Calculated properties

| crystal | symmetry | system | theory | remark | result |
|---|---|---|---|---|---|
| germanium (Ge) | No. 227 | As substituting for Ge at the (111) coherent twin boundary, q = +1, with respect to the same defect in the bulk | PBEsol on rescaled r2SCAN geometries (VASP) | not checked against measurements | site energy (1.2 Å from the fault's middle, in hexagonal stacking) -0.035 eV; site energy (2.1 Å from the fault's middle, in cubic stacking) -0.017 eV |
| silicon carbide (SiC) | No. 186 | lead substituting for silicon at a double Shockley-type stacking fault on (0001), (6,2) in Zhdanov notation,, 4H crystal, Zhdanov numbers ordered toward the Si face, Q = 0, vs. the same defect on a hexagonal bulk site | HSE06 on r2SCAN geometries (VASP) | not checked against measurements | site energy (0.9 Å from the fault's middle towards the anion face, in cubic stacking) 0.043 eV; site energy (1.6 Å from the fault's middle towards the cation face, in cubic stacking) 0.042 eV |
| gallium(III) arsenide (GaAs) | No. 216 | Sn substituting for Ga at an extrinsic stacking fault (ESF) on (111), net charge +1, measured from its energy in the bulk on whichever side of the polar fault is lower in energy | HSE06 on r2SCAN geometries (VASP) | not checked against measurements; uncertain by about 0.005 eV from the potential step across the fault | site energy (1.2 Å from the fault's middle towards the anion face, in cubic stacking) -0.011 eV; site energy (2.0 Å from the fault's middle towards the cation face, in hexagonal stacking) -0.026 eV |
| gold (Au) | No. 225 | interstitial B atom at an intrinsic stacking fault (ISF) on (111), relative to the most stable bulk site | PBEsol on rescaled r2SCAN geometries (VASP) | not checked against measurements | site energy (0.0 Å from the fault's middle, beside 6 Au) -0.367 eV |
| copper (Cu) | No. 225 | Si solute atom at the (111) surface, unreconstructed Cu(557), A steps ({100} microfacets), 12.4 Å wide terraces, 1 Si atom per 7.6 Å of step edge, with respect to Si replacing a first-layer Cu atom in the middle of the terrace | PBEsol | not checked against measurements; sensitive to the k-mesh | site energy (in place of a step-edge Cu atom) 0.00 eV; site energy (in place of a top-layer Cu atom at the step's foot) 0.17 eV; site energy (attached to the step as an adatom, with the extra Cu atom at the bulk's energy) 0.38 eV; site energy (as an adatom on the terrace, with the extra Cu atom at the bulk's energy) 1.47 eV |
| Si | Fd-3m | interstitial He at the coherent twin boundary on (111), charge 0, relative to its lowest site in the bulk | HSE06 on r2SCAN geometries (VASP) | not checked against measurements | site energy (0.0 Å from the fault's middle, beside 6 Si) -0.329 eV |
| aluminum nitride (AlN) | No. 216 | Zr_Al at the (111) intrinsic stacking fault, net charge +1, measured from its energy in the bulk on whichever side of the polar fault is lower in energy | HSE06 on r2SCAN geometries (VASP) | not checked against measurements; uncertain by about 0.02 eV from the potential step across the fault | site energy (0.3 Å from the fault's middle towards the cation face, in hexagonal stacking) 0.185 eV; site energy (2.2 Å from the fault's middle towards the anion face, in hexagonal stacking) 0.484 eV; site energy (2.8 Å from the fault's middle towards the cation face, in cubic stacking) -0.065 eV |
| aluminum (Al) | No. 225 | P_Al at the (111) intrinsic stacking fault, relative to the bulk site | RPBE on rescaled r2SCAN geometries (VASP) | not checked against measurements | site energy (1.2 Å from the fault's middle, in hexagonal stacking) -0.088 eV; site energy (3.5 Å from the fault's middle, in cubic stacking) -0.030 eV |